formula	space group	theory	remark	net magnetic moment [μB/atom]
MgMoF6	R-3	r2SCAN+U	the magnetic order is undecided	0.25
langasite-type La3Ga5HfO14	-	HSE06	-	0.00